Simulation summary

Compound & Symmetry & Functional & Theoretical lowest direct bandgap [eV] \\
\hline
ordered Cd$_{0.8}$Mg$_{0.2}$Te & Imm2 & Hartree-Fock & 7.553 \\